Relaxed structures from a DFT study of Cr on Si's site at the perfect 60° dislocation in Si (Fd-3m)

They can include metastable forms and reference structures, such as a clean host or a free molecule. Learned potentials proposed many of the starting structures, and made any amorphous part.

The defect in the dipole's cell (CrSi575, charge -2, net moment 4 μB), relaxed in r2SCAN:
576
Lattice="18.2425 -18.9558 -1.0481 21.6862 18.9558 0.6063 0 0 15.3992" pbc="T T T"
Si 17.629 -2.764 -0.056
Si 23.827 -0.421 -0.13
Si 25.956 0.431 -0.105
Si 19.825 -16.198 -0.007
Si 15.414 -15.441 0.01
Si 22.105 -15.39 0.012
Si 15.476 -3.601 0.005
Si 22.109 -3.568 -0.021
Si 24.319 -2.755 0.008
Si 15.625 -13.094 0.109
Si 22.279 -13.026 0.064
Si 17.836 -12.258 0.072
Si 24.55 -12.263 0.11
Si 17.884 -9.899 0.096
Si 24.598 -9.871 0.111
Si 20.097 -9.089 0.077
Si 13.493 -6.841 0.137
Si 20.046 -6.727 0.051
Si 26.848 -6.652 0.136
Si 15.636 -5.956 0.082
Si 22.259 -5.932 0.056
Si 11.287 -3.18 0.14
Si 13.531 -9.162 0.162
Si 26.852 -9.075 0.175
Si 29.097 -5.761 0.201
Si 29.105 -3.307 0.16
Si 11.33 -9.897 0.325
Si 10.883 -0.93 0.327
Si 31.538 -2.632 0.351
Si 9.117 -6.146 0.469
Si 38.793 -0.435 0.5
Si 32.25 -0.326 0.456
Si 34.51 0.388 0.513
Si 6.901 -6.789 0.587
Si 9.129 -3.857 0.58
Si 34.843 2.74 0.634
Si 4.964 -2.731 0.749
Si 30.736 3.811 0.845
Si 33.008 6.75 0.857
Si 5.416 -0.398 0.962
Si 7.692 0.32 1.033
Si 1.13 0.42 0.962
Si 30.792 6.102 0.969
Si 8.397 2.626 1.133
Si 28.592 9.856 1.115
Si 10.844 3.29 1.347
Si 10.845 5.743 1.302
Si 26.468 6.75 1.273
Si 13.088 9.053 1.324
Si 26.407 9.086 1.273
Si 24.286 13.076 1.339
Si 29.062 0.847 1.422
Si 28.606 3.102 1.358
Si 17.684 5.906 1.444
Si 24.305 5.926 1.409
Si 13.097 6.629 1.369
Si 19.895 6.705 1.442
Si 19.836 9.067 1.405
Si 15.341 9.852 1.38
Si 22.045 9.878 1.377
Si 15.385 12.245 1.375
Si 22.082 12.237 1.393
Si 17.653 13.011 1.412
Si 24.432 15.429 1.41
Si 15.635 2.722 1.506
Si 17.847 3.541 1.529
Si 24.451 3.576 1.534
Si 17.82 15.377 1.456
Si 20.096 16.184 1.468
Si 22.309 2.74 1.577
Si 13.977 -0.46 1.677
Si 16.119 0.384 1.673
Si 20.538 -0.42 1.752
Si 22.711 0.398 1.774
Si 16.491 -16.242 1.919
Si 18.737 -15.399 1.916
Si 18.756 -3.572 1.887
Si 14.373 -2.811 1.925
Si 20.942 -2.767 1.882
Si 27.151 -0.328 1.859
Si 18.93 -13.042 1.986
Si 14.579 -12.271 2.049
Si 21.167 -12.235 1.989
Si 21.219 -9.87 2.002
Si 16.794 -9.103 2.028
Si 23.457 -9.082 2.025
Si 16.735 -6.749 2.008
Si 23.419 -6.706 1.994
Si 18.92 -5.932 1.969
Si 25.653 -5.895 2.037
Si 12.357 -3.906 2.043
Si 25.543 -3.515 1.966
Si 27.783 -2.633 2.03
Si 14.61 -9.933 2.082
Si 27.977 -9.924 2.119
Si 30.23 -6.628 2.147
Si 12.43 -6.19 2.114
Si 32.515 -5.889 2.247
Si 10.233 -9.165 2.289
Si 32.641 -3.503 2.279
Si 34.98 -2.767 2.341
Si 31.241 0.675 2.328
Si 10.223 -6.863 2.355
Si 35.519 -0.441 2.429
Si 37.773 0.373 2.446
Si 5.854 -5.955 2.535
Si 8.11 -2.945 2.541
Si 5.919 -3.624 2.638
Si 33.962 3.604 2.636
Si 31.761 2.932 2.699
Si 34.059 5.934 2.749
Si 10.838 -0.894 2.774
Si 2.176 -0.39 2.888
Si 4.456 0.423 2.929
Si 29.713 6.826 2.947
Si 8.556 -0.66 2.952
Si 4.949 2.754 2.987
Si 29.693 9.13 3.015
Si 7.294 3.475 3.058
Si 7.422 5.863 3.093
Si 27.546 6.051 3.224
Si 9.71 6.599 3.203
Si 11.963 9.897 3.23
Si 25.315 9.921 3.193
Si 25.336 12.255 3.239
Si 12.157 2.624 3.33
Si 14.292 5.871 3.316
Si 23.199 6.729 3.327
Si 16.482 9.061 3.316
Si 23.137 9.083 3.295
Si 18.718 9.851 3.33
Si 18.762 12.219 3.335
Si 20.997 13.027 3.328
Si 14.411 3.489 3.399
Si 27.632 3.731 3.363
Si 21.016 5.913 3.375
Si 16.527 6.682 3.357
Si 21.168 15.386 3.384
Si 23.403 16.232 3.362
Si 12.689 0.303 3.504
Si 18.999 2.744 3.487
Si 25.555 2.793 3.474
Si 21.178 3.555 3.478
Si 17.225 -0.426 3.645
Si 19.388 0.397 3.648
Si 23.904 -0.399 3.731
Si 19.81 -16.194 3.839
Si 22.109 -3.559 3.83
Si 17.635 -2.769 3.802
Si 26.06 0.478 3.759
Si 15.486 -15.442 3.878
Si 22.092 -15.383 3.859
Si 22.274 -13.022 3.914
Si 17.848 -12.255 3.924
Si 17.891 -9.895 3.946
Si 20.102 -9.085 3.927
Si 20.049 -6.722 3.899
Si 15.639 -5.959 3.938
Si 22.263 -5.925 3.905
Si 15.487 -3.603 3.852
Si 11.213 -2.996 3.853
Si 24.324 -2.746 3.86
Si 15.64 -13.086 3.954
Si 24.546 -12.261 3.958
Si 24.595 -9.872 3.96
Si 13.545 -9.185 4.041
Si 26.85 -9.078 4.024
Si 13.509 -6.874 4.041
Si 26.843 -6.656 3.984
Si 29.093 -5.772 4.046
Si 29.089 -3.324 4.001
Si 11.339 -9.908 4.179
Si 31.517 -2.658 4.195
Si 32.122 -0.336 4.245
Si 9.13 -6.089 4.308
Si 34.446 0.391 4.333
Si 6.913 -6.743 4.431
Si 9.124 -3.789 4.406
Si 38.809 -0.438 4.36
Si 34.951 2.72 4.523
Si 4.989 -2.732 4.609
Si 30.814 3.781 4.705
Si 33.024 6.738 4.712
Si 1.121 0.426 4.81
Si 30.809 6.081 4.828
Si 5.513 -0.408 4.851
Si 7.86 0.299 4.968
Si 8.427 2.632 4.992
Si 28.597 9.903 4.962
Si 26.423 6.878 5.106
Si 26.389 9.186 5.112
Si 10.856 3.298 5.204
Si 10.849 5.747 5.157
Si 13.1 6.63 5.22
Si 13.089 9.053 5.175
Si 15.342 9.85 5.231
Si 22.048 9.878 5.23
Si 15.388 12.241 5.227
Si 22.085 12.239 5.245
Si 24.293 13.07 5.19
Si 28.739 2.972 5.274
Si 17.685 5.903 5.299
Si 24.303 5.948 5.252
Si 19.899 6.702 5.298
Si 19.838 9.067 5.258
Si 17.655 13.007 5.263
Si 17.825 15.37 5.307
Si 24.447 15.427 5.268
Si 20.096 16.184 5.318
Si 15.633 2.725 5.366
Si 22.31 2.754 5.421
Si 17.855 3.538 5.401
Si 24.452 3.595 5.381
Si 13.848 -0.499 5.503
Si 16.019 0.376 5.515
Si 20.551 -0.415 5.588
Si 22.71 0.41 5.597
Si 18.764 -3.571 5.742
Si 20.947 -2.762 5.734
Si 27.25 -0.327 5.723
Si 16.515 -16.244 5.799
Si 18.753 -15.401 5.786
Si 18.932 -13.043 5.844
Si 21.169 -12.235 5.844
Si 23.419 -6.703 5.845
Si 18.931 -5.929 5.821
Si 12.288 -3.732 5.808
Si 25.547 -3.51 5.816
Si 14.378 -2.809 5.765
Si 14.606 -12.281 5.906
Si 14.634 -9.953 5.943
Si 21.219 -9.869 5.856
Si 16.805 -9.097 5.88
Si 23.458 -9.081 5.877
Si 16.748 -6.742 5.859
Si 12.387 -6.058 5.931
Si 25.654 -5.892 5.888
Si 27.795 -2.646 5.879
Si 27.976 -9.92 5.969
Si 30.231 -6.625 5.996
Si 10.244 -9.137 6.126
Si 32.516 -5.887 6.096
Si 32.644 -3.501 6.126
Si 10.218 -6.833 6.194
Si 34.981 -2.769 6.187
Si 31.388 0.642 6.228
Si 35.489 -0.44 6.254
Si 37.76 0.376 6.286
Si 5.869 -5.934 6.391
Si 8.172 -2.937 6.415
Si 29.106 0.887 6.391
Si 5.962 -3.604 6.502
Si 34.036 3.615 6.493
Si 31.854 2.932 6.551
Si 34.086 5.944 6.604
Si 2.155 -0.39 6.723
Si 4.415 0.432 6.741
Si 4.943 2.758 6.827
Si 29.723 6.863 6.779
Si 8.757 -0.712 6.91
Si 7.29 3.489 6.897
Si 7.42 5.872 6.939
Si 29.704 9.164 6.852
Si 27.59 3.916 7.044
Si 27.517 6.197 7.019
Si 9.708 6.606 7.052
Si 11.963 9.9 7.08
Si 25.32 9.941 7.067
Si 25.347 12.274 7.102
Si 12.155 2.595 7.188
Si 14.288 5.864 7.169
Si 21.033 5.916 7.233
Si 16.523 6.68 7.208
Si 23.215 6.734 7.186
Si 16.48 9.059 7.166
Si 23.145 9.09 7.151
Si 18.716 9.851 7.181
Si 18.76 12.218 7.187
Si 20.994 13.026 7.179
Si 21.161 15.385 7.233
Si 23.392 16.23 7.205
Si 25.599 2.802 7.294
Si 14.4 3.481 7.252
Si 12.752 0.28 7.431
Si 19.048 2.753 7.355
Si 21.248 3.562 7.362
Si 17.236 -0.412 7.467
Si 19.418 0.404 7.489
Si 17.634 -2.756 7.648
Si 23.841 -0.395 7.557
Si 25.98 0.449 7.553
Si 19.825 -16.2 7.703
Si 22.104 -15.39 7.717
Si 15.482 -3.592 7.709
Si 22.116 -3.554 7.681
Si 24.326 -2.734 7.707
Si 15.482 -15.444 7.754
Si 15.641 -13.092 7.821
Si 22.279 -13.026 7.768
Si 17.847 -12.253 7.78
Si 24.549 -12.262 7.812
Si 17.892 -9.893 7.801
Si 24.598 -9.87 7.813
Si 20.103 -9.082 7.781
Si 13.502 -6.828 7.837
Si 20.052 -6.719 7.754
Si 26.848 -6.648 7.834
Si 15.645 -5.946 7.783
Si 22.265 -5.92 7.757
Si 11.291 -3.17 7.84
Si 13.547 -9.148 7.861
Si 26.852 -9.073 7.875
Si 29.099 -5.764 7.897
Si 29.107 -3.311 7.852
Si 11.347 -9.874 8.021
Si 31.542 -2.646 8.048
Si 10.883 -0.922 8.028
Si 32.239 -0.34 8.15
Si 9.124 -6.129 8.17
Si 38.795 -0.434 8.215
Si 34.511 0.382 8.211
Si 6.904 -6.755 8.286
Si 9.133 -3.843 8.281
Si 4.964 -2.731 8.448
Si 34.943 2.719 8.407
Si 30.854 3.848 8.489
Si 33.037 6.774 8.55
Si 5.415 -0.398 8.662
Si 7.691 0.32 8.732
Si 1.132 0.418 8.67
Si 30.822 6.138 8.662
Si 29.064 0.941 8.84
Si 8.393 2.626 8.831
Si 28.599 9.898 8.812
Si 28.69 3.205 8.91
Si 10.839 3.291 9.045
Si 10.843 5.743 9.002
Si 26.447 6.868 8.985
Si 13.088 9.052 9.023
Si 26.398 9.177 8.983
Si 24.287 13.076 9.046
Si 17.687 5.908 9.147
Si 24.329 5.948 9.115
Si 13.095 6.629 9.069
Si 19.899 6.708 9.146
Si 19.837 9.07 9.107
Si 15.341 9.851 9.082
Si 22.046 9.881 9.08
Si 15.386 12.242 9.078
Si 22.083 12.24 9.094
Si 17.654 13.011 9.115
Si 24.432 15.428 9.113
Si 15.638 2.726 9.21
Si 17.851 3.545 9.239
Si 17.821 15.375 9.162
Si 20.096 16.185 9.172
Si 22.438 2.771 9.314
Si 24.626 3.609 9.277
Si 13.979 -0.453 9.38
Si 16.12 0.389 9.379
Si 20.584 -0.395 9.462
Si 27.227 -0.277 9.489
Si 22.776 0.424 9.491
Si 18.753 -15.398 9.64
Si 18.77 -3.558 9.59
Si 14.378 -2.803 9.627
Si 20.959 -2.747 9.586
Si 16.516 -16.247 9.663
Si 18.936 -13.04 9.695
Si 21.172 -12.23 9.693
Si 21.225 -9.863 9.705
Si 16.795 -9.098 9.731
Si 23.463 -9.071 9.727
Si 16.74 -6.743 9.71
Si 23.43 -6.69 9.694
Si 18.927 -5.92 9.671
Si 25.664 -5.874 9.737
Si 12.363 -3.894 9.744
Si 25.565 -3.484 9.662
Si 27.807 -2.602 9.716
Si 14.576 -12.27 9.752
Si 14.609 -9.932 9.785
Si 27.976 -9.923 9.819
Si 30.23 -6.628 9.846
Si 12.441 -6.174 9.814
Si 32.514 -5.89 9.949
Si 10.255 -9.13 9.984
Si 32.637 -3.505 9.983
Si 34.974 -2.77 10.046
Si 31.176 0.714 9.956
Si 10.236 -6.835 10.056
Si 35.49 -0.441 10.145
Si 5.854 -5.949 10.242
Si 8.11 -2.942 10.244
Si 37.756 0.374 10.156
Si 5.918 -3.62 10.341
Si 33.933 3.607 10.344
Si 31.711 2.951 10.406
Si 34.052 5.933 10.449
Si 10.835 -0.892 10.475
Si 2.179 -0.393 10.594
Si 4.458 0.421 10.632
Si 29.755 6.916 10.631
Si 8.555 -0.658 10.653
Si 4.952 2.752 10.689
Si 29.717 9.202 10.709
Si 7.295 3.475 10.758
Si 7.423 5.862 10.794
Si 27.581 6.191 10.893
Si 9.709 6.6 10.902
Si 11.962 9.897 10.929
Si 25.315 9.933 10.926
Si 12.152 2.624 11.027
Si 28.006 3.939 10.976
Si 14.289 5.871 11.015
Si 23.208 6.73 11.034
Si 16.48 9.062 11.017
Si 23.14 9.085 10.998
Si 18.717 9.852 11.031
Si 18.762 12.218 11.037
Si 25.335 12.264 10.956
Si 20.997 13.027 11.03
Si 14.403 3.49 11.096
Si 21.025 5.916 11.077
Si 16.525 6.684 11.056
Si 21.169 15.385 11.086
Si 23.405 16.229 11.066
Si 12.685 0.304 11.204
Si 19.027 2.747 11.18
Si 21.218 3.559 11.176
Si 17.234 -0.425 11.344
Si 19.403 0.399 11.347
Si 25.856 2.897 11.264
Si 24.019 -0.331 11.446
Si 22.144 -3.522 11.53
Si 17.635 -2.771 11.503
Si 26.231 0.543 11.46
Si 19.826 -16.196 11.551
Si 15.442 -15.441 11.591
Si 22.103 -15.382 11.565
Si 22.279 -13.021 11.616
Si 17.842 -12.252 11.625
Si 17.893 -9.889 11.647
Si 20.107 -9.074 11.628
Si 20.063 -6.705 11.599
Si 15.63 -5.97 11.639
Si 22.281 -5.898 11.605
Si 15.485 -3.61 11.552
Si 11.212 -2.994 11.555
Si 24.372 -2.7 11.564
Si 15.629 -13.087 11.658
Si 24.549 -12.258 11.659
Si 24.598 -9.868 11.66
Si 13.515 -9.212 11.741
Si 26.852 -9.074 11.723
Si 13.497 -6.893 11.741
Si 26.845 -6.65 11.684
Si 29.092 -5.768 11.744
Si 29.096 -3.32 11.69
Si 11.3 -9.949 11.874
Si 31.502 -2.647 11.888
Si 32.016 -0.304 11.923
Si 9.13 -6.088 12.011
Si 34.372 0.403 12.029
Si 6.913 -6.742 12.137
Si 9.123 -3.789 12.109
Si 38.803 -0.441 12.061
Si 34.883 2.732 12.244
Si 30.345 3.693 12.218
Si 4.989 -2.734 12.315
Si 32.958 6.682 12.401
Si 1.118 0.426 12.51
Si 30.728 5.994 12.502
Si 5.517 -0.41 12.554
Si 7.862 0.298 12.671
Si 8.429 2.631 12.692
Si 28.601 9.905 12.67
Cr 28.159 2.236 12.763
Si 26.457 6.838 12.848
Si 26.405 9.156 12.829
Si 10.855 3.297 12.904
Si 10.849 5.747 12.856
Si 13.098 6.631 12.919
Si 13.088 9.054 12.874
Si 15.34 9.851 12.932
Si 22.047 9.877 12.93
Si 15.385 12.241 12.929
Si 22.085 12.237 12.945
Si 24.293 13.069 12.904
Si 17.683 5.902 12.995
Si 24.319 5.948 12.955
Si 19.896 6.702 12.995
Si 19.836 9.066 12.957
Si 17.653 13.006 12.963
Si 17.821 15.368 13.009
Si 24.448 15.425 12.975
Si 20.093 16.181 13.019
Si 15.626 2.721 13.053
Si 22.365 2.761 13.103
Si 17.846 3.535 13.08
Si 24.527 3.598 13.091
Si 13.844 -0.506 13.199
Si 16.015 0.372 13.208
Si 20.58 -0.408 13.279
Si 22.75 0.418 13.295
Si 18.769 -3.569 13.439
Si 20.956 -2.757 13.432
Si 16.5 -16.243 13.491
Si 18.744 -15.4 13.481
Si 18.93 -13.042 13.54
Si 21.168 -12.234 13.541
Si 23.425 -6.697 13.544
Si 18.93 -5.929 13.519
Si 12.282 -3.745 13.507
Si 25.566 -3.499 13.52
Si 14.372 -2.818 13.463
Si 27.307 -0.308 13.506
Si 14.573 -12.292 13.6
Si 14.617 -9.964 13.64
Si 21.221 -9.867 13.554
Si 16.792 -9.103 13.577
Si 23.46 -9.078 13.575
Si 16.744 -6.747 13.558
Si 12.376 -6.074 13.631
Si 25.661 -5.885 13.591
Si 27.82 -2.639 13.575
Si 27.978 -9.918 13.668
Si 30.228 -6.62 13.697
Si 10.224 -9.166 13.827
Si 32.512 -5.877 13.794
Si 32.634 -3.487 13.823
Si 10.209 -6.858 13.893
Si 34.973 -2.764 13.884
Si 35.457 -0.43 13.939
Si 37.74 0.377 13.976
Si 31.335 0.644 13.954
Si 5.87 -5.944 14.099
Si 8.17 -2.941 14.118
Si 33.803 3.624 14.136
Si 5.961 -3.611 14.206
Si 31.528 2.965 14.159
Si 34.042 5.934 14.298
Si 2.158 -0.389 14.419
Si 4.418 0.433 14.44
Si 29.116 0.804 14.472
Si 4.953 2.758 14.529
Si 29.689 6.806 14.473
Si 8.757 -0.716 14.612
Si 7.297 3.49 14.599
Si 7.423 5.873 14.638
Si 29.688 9.115 14.551
Si 27.679 3.645 14.717
Si 27.538 5.978 14.713
Si 9.71 6.607 14.751
Si 23.144 9.085 14.848
Si 11.963 9.903 14.779
Si 25.329 9.914 14.778
Si 25.352 12.254 14.808
Si 12.155 2.591 14.885
Si 14.4 3.478 14.947
Si 14.286 5.863 14.867
Si 21.027 5.913 14.925
Si 16.521 6.678 14.905
Si 23.211 6.73 14.883
Si 16.478 9.057 14.865
Si 18.713 9.849 14.88
Si 18.759 12.215 14.886
Si 20.993 13.023 14.878
Si 21.161 15.381 14.931
Si 23.39 16.233 14.906
Si 19.024 2.746 15.025
Si 25.58 2.785 15.043
Si 21.214 3.554 15.017
Si 12.751 0.275 15.128
Si 17.23 -0.42 15.155
Si 19.41 0.397 15.171
